DFT results

| crystal | symmetry | method | remark | result |
|---|---|---|---|---|
| monoclinic Mg2GeO2Se2 | Cm | HSE06@PBE | - | calculated minimum direct band gap 1.675 eV |
| Ba3ZrNbSnO9 | Amm2 | MACE-MPA-0 (machine-learned potential) | without LO-TO splitting | maximum zone-center phonon frequency (no LO-TO splitting) 610 cm^-1 |